DFT results

Within PBEsol, Ca2AuO2I (space group R-3m) (+1.5% biaxial strain in the (10-10) plane) is found to have a volume of 21.3 Å³/atom.
Within PBEsol+SOC, BaCo2Ge (space group P63/mmc) (at 3 GPa) is found to have a computed band gap of 0.00 eV.
Within PBEsol, rhombohedral chromium(III) selenide (space group R-3) ((0001) plane strained biaxially by -3%) is found to have a strain normal to the (0001) plane of 2.769 %.
orthorhombic InLuZr4 (space group Cmmm) was studied in PET-MAD-S 1.6 (machine-learned potential), where its shear modulus (Hill average) equals 24.37 GPa, its Young's modulus (Hill average) equals 65.59 GPa, its Poisson's ratio (Hill average) equals 0.346, its longitudinal speed of sound in a polycrystal equals 3.680 km/s, its transverse speed of sound in a polycrystal equals 1.787 km/s and its elastic Debye temperature equals 208.0 K.
Within HSE06, orthorhombic TiSi (titanium monosilicide) (space group Cmmm) (+1.5% axial strain in the [001] direction) is found to have a volume of 14.4 Å³/atom.
Within r2SCAN, triclinic AgCu3Hf2S4Se2 (space group P1) is found to have a density of 6.012 g/cm³, a mean distance to the nearest neighbour of 2.356 Å, a lattice constant a of 6.624 Å, a lattice constant b of 6.656 Å, a lattice constant c of 6.683 Å and a mean distance from the Hf site to its 4 nearest neighbours of 2.465 Å.
monoclinic Pt2Se5TeZr (space group Cm) was studied in r2SCAN+rVV10 (remark: doubtful), where its mean electron effective mass equals 0.57 m_e.
Within HSE06, hexagonal Hf2S (dihafnium sulfide) (space group P6_3/mmc) is found to have a volume of 19.4 Å³/atom.